DFT results

crystal & symmetry & case & method & distance between the C-C neighbours that the load stretches most (at 0% shear strain) [Å] & distance between the C-C neighbours that the load stretches most (at 1.4% shear strain) [Å] & distance between the C-C neighbours that the load stretches most (at 3.5% shear strain) [Å] & distance between the C-C neighbours that the load stretches most (at 7% shear strain) [Å] & distance between the C-C neighbours that the load stretches most (at 10.5% shear strain) [Å] & distance between the C-C neighbours that the load stretches most (at 14% shear strain) [Å] \\
\hline
C & Fd-3m & fully relaxed (111)[-1-12] shear deformation & r2SCAN & 1.541 & 1.541 & 1.542 & 1.547 & 1.556 & 1.568 \\